Task: estimate the DFT-r2SCAN result for hexagonal FeSn<sub>3</sub>Zr<sub>5</sub> (space group P6<sub>3</sub>/mcm).
Answer: magnetic Curie temperature 293 K, T<sub>MFA</sub> 502 K, paramagnetic Curie temperature θ<sub>p</sub> 502 K and magnon energy bandwidth 195 meV

Task: estimate the r2SCAN+rVV10 result for monoclinic GeKTe<sub>3</sub>V (space group P2<sub>1</sub>/m).
Answer: magnetic Curie temperature 157 K, T<sub>MFA</sub> 874 K, paramagnetic Curie temperature θ<sub>p</sub> 874 K and magnon energy bandwidth 384 meV